First-principles data

crystal & symmetry & case & functional & remark & electron band mass [m_0] \\
\hline
monoclinic CaSnSb2O8 & C2/m, #12 & - & SCAN & - & 0.26 \\
tetragonal InSc4N5 & I4/m, #87 & (001) in-plane biaxial strain of +1.5%, no out-of-plane cell relaxation & r2SCAN & - & 0.54 \\
InGa4P4Sb & Cm & - & PBEsol & doubtful & 0.07 \\
trigonal S & P3_221, #154 & (11-20) in-plane biaxial strain of +4.5%, no out-of-plane cell relaxation & TASK & doubtful & 0.74 \\
triclinic C20H16Br2 & P-1, #2 & pressurized to 4.5 GPa & r2SCAN+D3(BJ)+SOC & - & 1.14 \\
rhombohedral MgPbSSe & R3m, #160 & - & GLLB-SC & - & 0.31 \\
rhombohedral InSc3N4 & R3m, #160 & - & r2SCAN & - & 0.32 \\
Ga5Al3Se5S3 & P3m1 & at 6 GPa & LDA & - & 0.43 \\
orthorhombic CI3F & Pnma, #62 & pressurized to 4.5 GPa & rVV10 & doubtful & 1.07 \\
tetragonal Ca4Hf3O10 & I4/mmm, #139 & cell parameters taken from Sr4Hf3O10 & PBEsol & - & 0.46 \\
trigonal CaSn2S3 & P-3m1, #164 & - & WC & - & 0.20 \\
CsRbMnF5 & Pmmm & - & r2SCAN & doubtful & 3.82 \\